{"formula": "CoNiTi", "sg": "Imma", "xc": "DFT-PBEsol", "remark": "doubtful: the cell and its end members may not have kept one structure", "excess enthalpy over a mechanical mixture of Fd-3m TiCo2 and Fd-3m TiNi2 [meV atom⁻¹]": 12.23}